First-principles data

gaseous Mo(CO)5, name: pentacarbonylmolybdenum
functional: G0W0@ωB97X-D3(BJ)//ωB97X-D3(BJ)
remark: not checked against measurements
binding energy of occupied level 1 (counted from the highest, with levels of like energy grouped): 8.2 eV
binding energy of occupied level 2 (counted from the highest, with levels of like energy grouped): 13.9 eV
binding energy of occupied level 3 (counted from the highest, with levels of like energy grouped): 14.5 eV
binding energy of occupied level 4 (counted from the highest, with levels of like energy grouped): 15.1 eV
binding energy of occupied level 5 (counted from the highest, with levels of like energy grouped): 15.7 eV
binding energy of occupied level 6 (counted from the highest, with levels of like energy grouped): 16.1 eV